First-principles data

When intermetallic ZnCo3Al2 in P4/mmm, no. 123 (on the lattice of MgCo3Al2) is calculated with DFT (r2SCAN), the phonon resistivity ρph perpendicular to c at T = 300 K is 4.686 μΩ-cm, the phonon-limited resistivity along the c axis at 300 K is 6.274 μΩ-cm, the electron-phonon coupling parameter is 0.070 and the electronic MFP λe (T = 300 K) is 31.41 nm.